First-principles data

MnPbSb2O8 (space group Cmmm), in the MnSnSb2O8 lattice / SevenNet-l3i5 (machine-learned potential) / shear modulus (Hill average): 54.72 GPa / Young's modulus (Hill average): 148.5 GPa / Poisson's ratio (Hill average): 0.357 / longitudinal speed of sound in a polycrystal: 5.905 km/s / transverse speed of sound in a polycrystal: 2.786 km/s / elastic Debye temperature: 402.9 K